* missing O atom near the interface of amorphous ZrO₂ with amorphous Al₂O₃, 3.1 Å deep in a-Al₂O₃ from interface 2, bonded to 3 Al, for E_F at the valence band edge of a-ZrO₂ and O₂ molecules as the reservoir: DFT-HSE06 (remark: one site in one model; the defect moves or rebonds away from this site; not converged with the cell's size; a lower structure may be missing; not checked against measurements) formation energy (charge +2) -2.40 eV